SnO<sub>2</sub> glass, reaction Sn-O + HCl → Sn-Cl + H-O of one molecule with one Sn-O bond, product state, one 1.97 Å Sn–O bond chosen for a low-energy product, attacked Sn bonded to 5 O, leaving O bonded to 2 Sn at 142° to the reacting bond by r2SCAN+rVV10 (remark: a learned potential made the glass; other bonds change too; the molecule falls apart with no barrier; the attacked bond doesn't fully break) -> separation between the Sn under attack and the departing O 2.13 Å, Sn(attacked)–Cl(molecule) distance 2.46 Å, r(Cl_mol···H_transferred) 3.22 Å, distance between the leaving O and the transferred H 1.02 Å